- Zr₂Co₂Zn in C2/m: PBEsol calculated energy gap 0.00 eV
- HgNi in Pm-3m: r2SCAN+rVV10 calculated energy gap 0.00 eV
- antiperovskite Sr3PbO in Pm-3m, +2% biaxial strain in the (110) plane: r2SCAN+rVV10 calculated energy gap 0.00 eV
- ordered Sn₀.₂₅Si₀.₇₅ in P3̄m1, keeping the GeSi₃ lattice: r2SCAN calculated energy gap 0.00 eV
- MgZr₂Au in P4mm, keeping the MgZr₂Rh lattice: HSE12s calculated energy gap 0.00 eV
- ordered Cs₀.₂₅Rb₀.₅K₀.₂₅H in P4/mmm, under biaxial strain of -4.5% in the (001) plane, other dimensions fixed: DD-RSH-CAM calculated energy gap 4.78 eV
- CaPt3B in P4mm: HSEsol calculated energy gap 0.00 eV
- KH₄WNS₄ in I4̄: HSE06+D3 calculated energy gap 2.91 eV
- Zr₂C in P3̄m1, keeping the Ta₂C lattice: r2SCAN-L calculated energy gap 0.00 eV
- K3Zn2F7 in I4/mmm, +1.6% biaxial strain in the (100) plane: r2SCAN50 calculated energy gap 10.72 eV
- CsNaSeF6 in P312, +2% biaxial strain in the (0001) plane: HSE06 calculated energy gap 5.74 eV
- MgHg₂S₃ in Cmc2₁: GW (G0W0 from r2SCAN) calculated energy gap 1.73 eV